Relaxed structures from a DFT study of one Ne atom in amorphous MgSiO3

They can include metastable forms, forms that only their symmetry keeps from distorting, and reference structures, such as a clean host or a free molecule. Many lattices were held, and may come from another functional. Learned potentials proposed many of the starting structures, and made any amorphous part.

A cell of the film with one added Ne (22 Mg, 1 Ne, 66 O and 22 Si atoms), relaxed in r2SCAN+rVV10:
111
Lattice="10.7561 0.1257 0.0137 0.1298 10.3832 -0.0015 0.0149 -0.0078 11.4835" pbc="T T T"
Si 7.672 3.839 0.215
O 7.119 5.324 0.224
O 2.861 7.716 0.217
Si 9.731 8.025 0.243
O 10.656 6.682 0.262
O 1.409 2.361 0.419
O 3.782 3.612 0.517
O 8.207 7.82 0.633
Mg 4.293 9.109 0.558
Mg 5.096 5.145 0.744
O 8.406 0.231 0.842
Mg 10.357 4.851 0.926
O 8.991 3.448 0.998
O 4.521 0.686 1.1
O 6.455 3.063 1.092
Si 2.322 3.437 1.215
Mg 7.013 9.292 1.322
O 1.51 4.84 1.445
O 10.547 8.916 1.373
Mg 1.635 6.859 1.608
O 5.513 7.974 1.752
Si 9.714 10.238 1.878
O 10.59 0.983 2.365
O 4.311 5.699 2.515
Si 4.871 0.909 2.653
Mg 9.623 2.642 2.689
Si 6.704 3.093 2.73
O 2.397 2.916 2.763
O 9.803 4.788 2.962
Si 4.798 7.21 2.981
O 6.27 10.4 3.026
O 5.208 2.52 3.13
O 7.038 4.688 3.122
O 7.853 2.204 3.343
O 3.481 8.216 3.276
O 8.853 9.668 3.256
O 3.524 0.526 3.472
Mg 1.47 1.234 3.471
O 1.249 6.537 3.518
Si 8.476 5.405 3.609
O 8.478 7.028 3.62
Mg 3.852 4.043 3.652
Mg 0.985 4.451 3.822
O 10.792 2.655 4.329
O 5.65 7.063 4.339
Si 3.327 9.489 4.306
Mg 7.414 0.575 4.432
Si 8.882 8.44 4.35
O 1.797 9.903 4.577
O 10.395 8.359 4.923
Si 0.811 7.067 4.957
O 2.426 4.135 5.083
O 8.317 4.983 5.21
Mg 6.21 5.473 5.333
O 4.895 4.148 5.394
O 10.762 5.862 5.541
O 7.884 8.955 5.528
O 4.398 9.425 5.494
Si 10.27 2.279 5.824
Mg 5.954 8.324 5.834
O 8.727 1.69 5.863
O 6.362 0.973 6.087
O 1.833 7.588 6.078
Si 3.526 3.855 6.246
Si 9.565 5.114 6.304
Mg 0.976 9.548 6.324
O 0.502 1.139 6.525
O 10.205 3.691 6.626
Mg 4.554 0.513 6.811
O 3.523 2.314 6.825
O 6.524 6.699 6.782
Si 7.522 1.561 7.045
O 3.256 4.86 7.503
O 7.015 3.001 7.634
O 8.948 5.871 7.557
O 2.844 10.162 7.631
Mg 1.922 1.608 7.711
Mg 2.359 6.586 7.682
O 10.313 9.218 7.685
Mg 8.329 9.183 7.761
Si 7.453 6.384 8.044
O 5.72 9.675 8.148
O 8.098 0.672 8.245
Ne 9.363 3.478 8.725
O 0.7 7.025 8.716
O 6.793 5.207 8.928
O 7.688 7.667 8.957
O 3.416 7.816 9.015
Si 0.18 8.528 9.034
Si 6.55 3.615 9.061
Si 2.943 9.421 9.054
O 1.827 2.604 9.331
Mg 3.28 3.945 9.27
O 5.076 3.309 9.601
O 1.438 9.402 9.623
Si 5.684 10 9.726
O 2.552 5.59 10.035
Mg 0.631 5.717 10.07
O 3.983 10.163 10.077
O 6.272 0.953 10.246
O 10.282 1.525 10.249
O 7.615 3.118 10.241
Mg 8.406 1.065 10.306
O 9.847 8.713 10.254
Si 3.462 6.857 10.43
Si 0.608 2.522 10.455
O 10.771 4.17 10.595
O 4.943 6.376 10.739
Mg 6.836 7.115 10.809
O 6.009 8.927 10.905
Mg 4.991 2.097 11.259

A cell of the film with one added Ne (22 Mg, 1 Ne, 66 O and 22 Si atoms), relaxed in r2SCAN+rVV10:
111
Lattice="10.7561 0.1257 0.0137 0.1298 10.3832 -0.0015 0.0149 -0.0078 11.4835" pbc="T T T"
Si 7.689 3.873 0.145
O 7.127 5.356 0.163
O 10.593 6.74 0.226
O 2.836 7.724 0.187
Si 9.684 8.087 0.219
O 1.252 2.509 0.322
O 3.735 3.597 0.466
Mg 4.255 9.136 0.521
O 8.157 7.889 0.596
Mg 5.082 5.13 0.692
Mg 10.329 4.885 0.846
O 8.383 0.282 0.851
Ne 2.038 10.284 0.857
O 6.446 3.112 1.021
O 8.984 3.468 0.961
O 4.563 0.694 1.065
Si 2.245 3.51 1.123
O 1.506 4.953 1.252
Mg 6.961 9.354 1.273
O 10.502 8.956 1.372
Mg 1.613 6.905 1.614
O 5.477 8.019 1.716
Si 9.677 10.276 1.898
O 10.549 1.026 2.399
O 4.287 5.72 2.46
Si 4.856 0.933 2.625
Mg 9.595 2.695 2.679
O 2.256 3.012 2.691
Si 6.68 3.129 2.669
O 9.791 4.818 2.922
Si 4.76 7.236 2.93
O 6.239 10.42 3.036
O 5.173 2.56 3.053
O 7.022 4.716 3.085
O 3.428 8.243 3.216
O 7.815 2.234 3.299
O 8.842 9.691 3.281
O 3.48 0.573 3.417
Mg 1.419 1.3 3.499
O 1.23 6.489 3.535
Mg 3.798 4.066 3.596
Si 8.463 5.418 3.588
O 8.434 7.04 3.608
Mg 0.925 4.435 3.883
Si 3.287 9.522 4.246
O 5.596 7.093 4.297
Mg 7.4 0.61 4.411
O 10.714 2.743 4.386
Si 8.854 8.441 4.351
O 1.76 9.93 4.543
O 10.358 8.294 4.932
Si 0.782 7.016 4.979
O 2.412 4.068 5.065
O 8.313 4.976 5.186
O 4.882 4.153 5.328
Mg 6.176 5.501 5.281
O 4.355 9.456 5.437
O 7.861 8.96 5.531
O 10.774 5.769 5.575
O 8.69 1.654 5.829
Mg 5.912 8.354 5.792
Si 10.207 2.298 5.871
O 6.315 1.005 6.048
O 1.807 7.573 6.077
Si 3.538 3.857 6.215
Si 9.518 5.087 6.336
Mg 0.998 9.564 6.317
O 0.494 1.166 6.498
O 6.481 6.727 6.734
Mg 4.518 0.53 6.773
O 3.534 2.333 6.836
O 10.026 3.639 6.802
Si 7.48 1.571 7.011
O 3.285 4.894 7.446
O 8.914 5.946 7.525
O 7.035 3.037 7.587
O 2.798 10.183 7.597
Mg 1.901 1.645 7.693
Mg 2.349 6.597 7.702
Mg 8.341 9.195 7.698
O 10.316 9.282 7.667
Si 7.41 6.435 8.002
O 5.65 9.718 8.11
O 8.042 0.669 8.203
O 0.684 7.099 8.712
O 6.758 5.251 8.876
O 7.642 7.721 8.912
Si 6.573 3.655 9.012
O 3.41 7.868 9.004
Si 0.165 8.6 9.028
Si 2.925 9.466 9.033
Mg 3.301 3.977 9.213
O 1.783 2.716 9.262
O 5.105 3.34 9.579
O 1.428 9.462 9.627
Si 5.656 10.041 9.686
O 2.538 5.63 9.934
O 3.956 10.241 10.044
O 10.238 1.597 10.071
Mg 0.612 5.785 10.052
O 6.275 0.978 10.215
Mg 8.387 1.097 10.227
O 7.688 3.173 10.15
O 9.817 8.801 10.238
Si 0.504 2.64 10.317
O 10.592 4.258 10.419
Si 3.444 6.881 10.4
O 4.919 6.381 10.712
Mg 6.806 7.151 10.774
O 5.953 8.951 10.855
Mg 4.983 2.114 11.221

A cell of the film with one added Ne (22 Mg, 1 Ne, 66 O and 22 Si atoms), relaxed in r2SCAN+rVV10:
111
Lattice="11.0697 0.0498 -0.2402 0.0498 10.888 -0.0206 -0.242 -0.0206 10.9613" pbc="T T T"
O 9.864 8.64 -0.185
Mg 5.977 3.362 -0.09
O 6.881 1.637 0.139
O 4.429 4.722 0.053
O 4.888 10.716 0.198
Si 3.226 3.758 0.426
O 9.728 0.377 0.526
Si 8.94 9.892 0.493
O 1.801 0.055 0.715
Mg 8.642 2.13 0.788
Si 7.315 5.522 0.895
O 4.021 2.552 1.18
Mg 9.993 4.923 1.21
O 8.617 6.395 1.338
Mg 2.376 8.713 1.31
O 7.425 3.998 1.45
O 2.09 4.364 1.414
O 6.096 6.446 1.487
Mg 3.612 0.659 1.553
O 0.281 6.259 1.684
Mg 10.079 7.75 1.837
Mg 0.231 0.079 1.868
O 8.764 9.259 1.955
O 2.856 6.83 2.125
Mg 7.217 8.056 2.215
Si 1.683 5.709 2.273
O 0.591 8.987 2.383
O 3.405 9.873 2.498
O 8.235 1.456 2.622
O 5.763 0.072 2.803
O 10.15 3.79 2.792
Mg 4.708 6.598 2.937
O 5.467 8.399 2.907
Mg 4.422 2.964 3.225
Si 4.775 9.759 3.342
Si 6.89 1.077 3.419
Mg 8.085 3.402 3.395
O 3.039 1.602 3.525
O 6.201 2.481 3.745
O 0.803 0.136 3.806
O 1.303 5.12 3.767
O 4.618 4.774 3.853
O 8.219 7.855 3.915
Si 0.821 9.329 3.976
Si 0.125 4.035 4.236
O 8.128 5.132 4.241
Si 1.809 1.313 4.497
O 0.912 2.653 4.697
O 6.063 6.628 4.741
Si 7.695 6.577 4.692
O 2.051 8.647 4.742
O 10.649 8.871 4.66
O 7.408 0.317 4.86
O 4.6 9.979 4.922
Mg 8.788 9.494 4.982
O 8.633 2.655 5.327
Si 5.218 5.298 5.278
O 10.586 4.635 5.398
O 3.928 6.079 5.926
O 2.08 0.675 5.988
Si 8.351 1.241 5.97
Mg 8.649 4.442 6.071
Mg 0.868 7.695 6.084
Mg 3.057 9.677 6.085
O 9.612 0.251 6.2
O 6.105 4.498 6.335
O 8.281 6.67 6.273
Mg 5.854 10.402 6.292
O 7.345 9.117 6.431
O 4.773 1.251 6.959
Mg 0.811 4.224 6.995
O 1.52 6.139 7.012
Mg 0.364 0.348 7.188
O 2.845 3.979 7.235
Si 3.03 5.58 7.168
Si 7.542 7.771 7.249
O 7.362 1.324 7.278
O 1.447 9.18 7.34
Mg 2.981 1.948 7.453
O 4.301 9.028 7.525
O 6.17 7.029 7.739
O 0.934 2.27 7.814
Si 5.926 1.615 8.034
O 8.465 4.427 8.082
Mg 6.497 4.739 8.259
Si 4.766 7.686 8.3
O 3.825 6.322 8.431
O 8.407 8.023 8.57
O 5.782 2.983 8.857
O -0.061 7.773 8.895
Si 1.069 8.93 8.901
O 5.785 0.268 9.005
O -0.078 4.201 8.988
O 2.578 0.605 9.188
O 0.29 10.377 9.225
Si 0.862 2.907 9.314
Si 9.454 4.541 9.332
Si 9.643 7.621 9.488
Mg 3.903 9.916 9.508
O 4.927 8.132 9.835
O 9.586 6.072 9.904
O 2.265 3.366 9.964
Si 1.266 0.446 10.139
O 2.185 8.781 10.055
Ne 1.627 6.078 10.165
O 0.315 1.784 10.316
O 6.636 5.347 10.266
Si 6.048 0.208 10.637
O 9.276 3.657 10.671
Mg 4.879 6.415 10.694
O 7.241 9.932 10.778

A cell of the film with one added Ne (22 Mg, 1 Ne, 66 O and 22 Si atoms), relaxed in r2SCAN+rVV10:
111
Lattice="11.0697 0.0498 -0.2402 0.0498 10.888 -0.0206 -0.242 -0.0206 10.9613" pbc="T T T"
O 9.828 8.634 -0.159
Mg 5.986 3.372 -0.099
O 7.446 9.94 -0.082
O 4.429 4.718 0.035
O 6.881 1.645 0.147
O 4.87 10.747 0.181
Si 3.217 3.766 0.406
O 9.726 0.374 0.545
Si 8.931 9.894 0.541
O 1.808 0.058 0.711
Mg 8.647 2.133 0.788
Si 7.305 5.532 0.897
O 3.989 2.566 1.19
Mg 9.986 4.937 1.19
O 8.602 6.41 1.35
Mg 2.385 8.711 1.3
O 7.424 4.008 1.448
O 2.059 4.395 1.352
O 6.081 6.448 1.486
Mg 3.608 0.666 1.558
O 0.271 6.277 1.679
Mg 0.241 0.074 1.866
Mg 10.077 7.755 1.867
O 8.787 9.274 2.011
O 2.857 6.833 2.111
Si 1.676 5.719 2.248
Mg 7.219 8.061 2.212
O 0.605 8.986 2.38
O 3.405 9.873 2.496
O 8.229 1.464 2.613
O 5.753 0.08 2.79
O 10.15 3.8 2.775
Mg 4.703 6.604 2.941
O 5.471 8.405 2.91
Mg 4.413 2.969 3.228
Si 4.775 9.763 3.341
Si 6.883 1.082 3.404
Mg 8.082 3.406 3.383
O 3.041 1.598 3.536
O 6.194 2.483 3.742
O 1.313 5.112 3.739
O 0.804 0.134 3.806
O 4.597 4.779 3.858
O 8.212 7.843 3.917
Si 0.831 9.327 3.973
Si 0.129 4.037 4.217
O 8.117 5.126 4.242
Si 1.805 1.31 4.5
O 10.656 8.858 4.649
O 0.908 2.653 4.688
O 6.051 6.625 4.741
Si 7.683 6.569 4.693
O 2.061 8.651 4.744
O 7.412 0.311 4.835
O 4.604 9.986 4.922
Mg 8.789 9.489 4.956
O 8.65 2.659 5.298
Si 5.2 5.301 5.282
O 10.596 4.647 5.38
Si 8.352 1.246 5.936
O 3.918 6.093 5.936
O 2.07 0.669 5.993
Mg 8.668 4.441 6.06
Mg 0.881 7.684 6.073
Mg 3.063 9.678 6.092
O 9.611 0.256 6.181
O 6.077 4.494 6.34
O 8.277 6.66 6.27
Mg 5.864 10.403 6.288
O 7.36 9.119 6.436
O 4.754 1.225 6.988
Mg 0.813 4.222 6.984
O 1.516 6.134 7.023
Mg 0.362 0.335 7.188
O 7.333 1.355 7.216
O 2.848 3.979 7.232
Si 3.027 5.582 7.181
Si 7.556 7.768 7.249
O 1.448 9.142 7.354
Mg 2.975 1.95 7.462
O 4.307 9.029 7.529
O 6.179 7.031 7.74
O 0.922 2.272 7.805
Si 5.927 1.61 8.032
O 8.468 4.423 8.074
Mg 6.497 4.738 8.254
Si 4.776 7.687 8.303
O 3.824 6.327 8.443
O 8.441 8.005 8.559
Ne 8.806 10.809 8.824
O 5.786 2.979 8.856
Si 1.092 8.896 8.924
O 5.849 0.26 9.011
O -0.078 4.21 8.993
O -0.026 7.731 8.98
O 2.584 0.603 9.178
O 0.321 10.349 9.235
Si 0.856 2.909 9.306
Si 9.449 4.534 9.331
Si 9.646 7.607 9.522
Mg 3.911 9.912 9.504
O 4.947 8.137 9.836
O 2.266 3.364 9.94
O 9.561 6.055 9.933
Si 1.277 0.444 10.135
O 2.218 8.754 10.069
O 0.315 1.776 10.301
O 6.633 5.351 10.265
Si 6.047 0.215 10.654
O 9.273 3.641 10.664
Mg 4.865 6.419 10.692

A cell of the film with one added Ne (22 Mg, 1 Ne, 66 O and 22 Si atoms), relaxed in r2SCAN+rVV10:
111
Lattice="11.0697 0.0498 -0.2402 0.0498 10.888 -0.0206 -0.242 -0.0206 10.9613" pbc="T T T"
O 9.852 8.633 -0.165
Mg 6.013 3.393 -0.127
O 4.438 4.689 0.021
O 6.874 1.655 0.138
O 4.887 10.735 0.187
Si 3.21 3.764 0.406
O 9.734 0.373 0.525
Si 8.935 9.895 0.494
O 1.809 0.007 0.682
Mg 8.645 2.121 0.785
Si 7.28 5.549 0.895
O 3.938 2.566 1.228
Mg 9.941 4.96 1.212
O 2.05 4.451 1.306
Mg 2.377 8.726 1.296
O 7.423 4.026 1.444
O 8.565 6.44 1.35
Mg 3.614 0.659 1.547
O 6.045 6.453 1.476
O 0.236 6.289 1.717
Mg 0.243 0.049 1.857
Ne 0.714 2.213 1.874
Mg 10.043 7.772 1.904
O 8.739 9.287 1.963
O 2.837 6.852 2.122
Si 1.657 5.735 2.25
Mg 7.201 8.059 2.207
O 0.591 8.984 2.385
O 3.399 9.884 2.502
O 8.229 1.472 2.617
O 5.75 0.09 2.804
O 10.108 3.856 2.818
Mg 4.685 6.617 2.943
O 5.461 8.413 2.912
Mg 4.408 2.973 3.251
Si 4.769 9.772 3.347
Si 6.885 1.091 3.415
Mg 8.078 3.419 3.391
O 3.041 1.607 3.579
O 6.198 2.495 3.746
O 1.323 5.089 3.734
O 0.807 0.125 3.811
O 4.619 4.793 3.863
O 8.232 7.855 3.901
Si 0.832 9.323 3.977
Si 0.115 4.05 4.24
O 8.116 5.138 4.251
Si 1.792 1.309 4.519
O 0.875 2.645 4.694
Si 7.699 6.588 4.692
O 6.067 6.653 4.746
O 2.061 8.633 4.737
O 10.656 8.852 4.652
O 7.409 0.325 4.851
O 4.597 9.983 4.929
Mg 8.797 9.499 4.973
O 8.648 2.662 5.324
Si 5.233 5.316 5.282
O 10.604 4.67 5.407
O 2.059 0.655 6.006
Si 8.359 1.245 5.959
O 3.949 6.089 5.952
Mg 8.659 4.451 6.071
Mg 0.882 7.658 6.063
Mg 3.057 9.657 6.092
O 9.615 0.247 6.187
O 6.131 4.517 6.331
O 8.301 6.683 6.266
Mg 5.861 10.406 6.289
O 7.36 9.126 6.435
O 4.779 1.261 6.95
Mg 0.825 4.229 7.002
O 1.544 6.13 7.03
Mg 0.359 0.325 7.196
O 2.866 3.971 7.242
Si 3.052 5.573 7.19
O 7.37 1.326 7.266
Si 7.574 7.78 7.252
O 1.453 9.113 7.342
Mg 2.978 1.934 7.451
O 4.318 9.023 7.525
O 6.203 7.036 7.748
O 0.928 2.277 7.789
Si 5.935 1.627 8.018
O 8.482 4.43 8.088
Mg 6.515 4.762 8.252
Si 4.795 7.688 8.305
O 3.853 6.317 8.455
O 8.468 8.023 8.556
O 5.806 2.999 8.838
Si 1.096 8.863 8.908
O 5.789 0.286 8.998
O -0.066 4.202 9.011
O -0.009 7.686 8.978
O 2.57 0.57 9.151
O 0.3 10.309 9.214
Si 0.859 2.887 9.298
Si 9.461 4.529 9.348
Si 9.661 7.598 9.524
Mg 3.916 9.907 9.503
O 4.957 8.138 9.838
O 2.267 3.325 9.948
O 9.557 6.051 9.951
Si 1.264 0.403 10.11
O 2.225 8.735 10.051
O 0.303 1.733 10.257
O 6.625 5.36 10.261
Si 6.049 0.225 10.629
O 9.284 3.637 10.684
Mg 4.834 6.408 10.675
O 7.241 9.95 10.767

A cell of the film with one added Ne (22 Mg, 1 Ne, 66 O and 22 Si atoms), relaxed in r2SCAN+rVV10:
111
Lattice="11.0697 0.0498 -0.2402 0.0498 10.888 -0.0206 -0.242 -0.0206 10.9613" pbc="T T T"
O 9.858 8.657 -0.19
Mg 6.011 3.399 -0.136
O 4.454 4.723 0.045
O 6.891 1.67 0.108
O 4.904 10.743 0.168
Si 3.23 3.777 0.397
O 9.752 0.391 0.53
Si 8.949 9.916 0.486
O 1.825 0.046 0.708
Mg 8.662 2.15 0.757
Si 7.313 5.55 0.873
O 3.98 2.567 1.182
Mg 9.99 4.952 1.191
O 2.065 4.416 1.328
O 8.61 6.424 1.323
Mg 2.382 8.732 1.287
O 7.429 4.027 1.427
Mg 3.635 0.665 1.541
O 6.09 6.471 1.46
O 0.272 6.295 1.666
Mg 0.256 0.093 1.859
Mg 10.069 7.775 1.854
O 8.753 9.288 1.947
O 2.861 6.849 2.098
Si 1.679 5.735 2.232
Mg 7.219 8.066 2.196
O 0.601 9.001 2.376
O 3.415 9.879 2.488
O 8.238 1.487 2.571
O 5.756 0.092 2.76
O 10.154 3.813 2.769
Mg 4.711 6.615 2.918
O 5.482 8.415 2.911
Mg 4.424 2.975 3.217
Si 4.785 9.776 3.331
Si 6.897 1.089 3.361
Mg 8.089 3.417 3.362
O 3.052 1.609 3.536
O 6.208 2.483 3.725
O 1.319 5.123 3.722
O 0.81 0.151 3.794
O 4.627 4.79 3.838
O 8.25 7.844 3.88
Si 0.84 9.345 3.966
Si 0.135 4.052 4.21
O 8.135 5.135 4.224
Si 1.81 1.327 4.492
O 10.667 8.88 4.646
O 0.911 2.667 4.674
O 6.078 6.642 4.721
Si 7.71 6.582 4.671
O 2.072 8.678 4.742
O 7.449 0.301 4.77
Mg 8.799 9.492 4.938
O 4.621 10.018 4.91
O 8.648 2.66 5.293
Si 5.234 5.313 5.26
O 10.6 4.657 5.373
Si 8.349 1.236 5.902
O 3.948 6.088 5.923
O 2.058 0.69 5.987
Mg 8.663 4.445 6.045
Mg 0.891 7.721 6.077
Mg 3.078 9.716 6.083
O 9.604 0.257 6.187
Mg 5.903 10.463 6.25
O 6.13 4.513 6.31
O 8.297 6.683 6.251
O 7.354 9.129 6.388
O 4.706 1.266 6.955
Mg 0.808 4.255 6.99
O 1.535 6.162 7.002
O 7.257 1.283 7.129
Mg 0.356 0.347 7.184
O 2.836 3.992 7.214
Si 3.041 5.592 7.161
Si 7.564 7.794 7.221
O 1.443 9.197 7.344
Mg 2.942 1.966 7.451
O 4.297 9.03 7.517
O 6.196 7.049 7.726
O 0.909 2.284 7.818
Si 5.89 1.633 7.987
O 8.489 4.425 8.057
Mg 6.521 4.768 8.229
Si 4.784 7.697 8.286
O 3.846 6.325 8.429
O 8.454 8.066 8.524
O 5.812 3.004 8.811
O -0.019 7.757 8.938
Si 1.09 8.933 8.911
O 5.8 0.295 8.974
Ne 9.073 1.29 8.964
O -0.054 4.24 9.001
O 2.589 0.615 9.175
O 0.307 10.382 9.243
Si 0.878 2.935 9.314
Si 9.464 4.561 9.319
Si 9.653 7.64 9.483
Mg 3.921 9.924 9.487
O 4.955 8.145 9.82
O 2.302 3.398 9.912
O 9.553 6.091 9.89
Si 1.289 0.461 10.14
O 2.218 8.774 10.051
O 6.641 5.363 10.241
O 0.372 1.816 10.346
Si 6.062 0.24 10.605
O 9.286 3.675 10.656
Mg 4.866 6.427 10.669
O 7.263 9.974 10.747

A cell of the film with one added Ne (22 Mg, 1 Ne, 66 O and 22 Si atoms), relaxed in r2SCAN+rVV10:
111
Lattice="11.0697 0.0498 -0.2402 0.0498 10.888 -0.0206 -0.242 -0.0206 10.9613" pbc="T T T"
O 9.738 8.641 -0.179
O 4.409 4.649 0.026
O 7.398 9.914 0.018
O 6.842 1.633 0.185
O 4.823 10.751 0.201
Si 3.153 3.756 0.41
O 9.694 0.351 0.535
Si 8.916 9.859 0.58
O 1.797 0.059 0.688
Mg 8.638 2.108 0.778
Si 7.268 5.505 0.904
Mg 9.958 4.977 1.179
O 3.851 2.563 1.26
O 1.958 4.474 1.254
Mg 2.392 8.707 1.258
O 7.409 3.981 1.447
O 8.535 6.414 1.378
O 6.02 6.403 1.467
Mg 3.556 0.654 1.57
Mg 0.224 0.061 1.835
O 0.183 6.32 1.872
O 2.828 6.828 2.125
Mg 7.2 8.026 2.144
O 8.783 9.284 2.076
Si 1.633 5.728 2.272
O 0.651 9.001 2.311
Mg 9.993 7.729 2.36
O 3.402 9.851 2.496
O 8.237 1.437 2.615
O 5.76 0.054 2.779
O 10.16 3.782 2.758
Mg 4.679 6.58 2.931
O 5.478 8.383 2.893
Mg 4.405 2.924 3.242
Si 4.779 9.74 3.328
Si 6.889 1.049 3.4
Mg 8.095 3.35 3.363
O 3.053 1.55 3.591
O 0.797 0.119 3.802
O 6.198 2.445 3.751
O 1.36 5.04 3.752
O 4.54 4.736 3.859
O 8.264 7.721 3.866
Si 0.896 9.316 3.894
Si 0.132 4.001 4.208
O 8.102 5.04 4.224
O 10.683 8.707 4.434
Si 1.798 1.277 4.524
Si 7.645 6.479 4.649
O 0.895 2.616 4.71
O 6.019 6.568 4.657
O 2.115 8.687 4.723
O 7.425 0.257 4.822
Mg 8.826 9.425 4.888
O 4.631 9.954 4.915
O 8.66 2.589 5.344
Si 5.177 5.259 5.262
O 10.596 4.622 5.368
Si 8.379 1.157 5.942
O 2.061 0.628 6.015
O 3.937 6.079 5.959
Mg 1.06 7.604 5.979
O 9.64 0.152 6.139
Mg 8.659 4.391 6.058
Mg 3.1 9.69 6.109
O 8.136 6.534 6.239
Mg 5.938 10.382 6.232
O 6.06 4.465 6.323
O 7.392 9.04 6.379
Ne 10.35 7.154 6.626
Mg 0.847 4.169 6.947
O 4.782 1.153 7.002
O 1.569 6.064 7.026
Mg 0.365 0.296 7.208
O 7.367 1.187 7.242
O 2.903 3.918 7.24
Si 3.075 5.52 7.209
Si 7.557 7.705 7.228
O 1.433 9.042 7.349
Mg 2.995 1.901 7.485
O 4.296 8.99 7.548
O 0.915 2.258 7.784
O 6.183 7.021 7.78
Si 5.959 1.524 8.049
O 8.465 4.414 8.079
Mg 6.496 4.709 8.235
Si 4.778 7.666 8.334
O 3.858 6.273 8.477
O 8.546 7.912 8.468
O 5.846 2.921 8.83
Si 1.108 8.845 8.937
O -0.093 4.193 8.989
O 5.845 0.209 9.062
O 2.571 0.579 9.144
O 0.056 7.655 9.181
O 0.316 10.306 9.204
Si 0.83 2.884 9.289
Si 9.438 4.509 9.345
Mg 3.926 9.908 9.5
Si 9.653 7.571 9.577
O 2.241 3.318 9.934
O 4.943 8.11 9.866
O 9.541 6.014 9.997
Si 1.265 0.415 10.107
O 2.264 8.778 10.061
O 0.28 1.732 10.258
O 6.608 5.305 10.264
Si 6.018 0.194 10.712
O 9.262 3.609 10.672
Mg 4.821 6.361 10.671
Mg 5.762 3.35 10.82
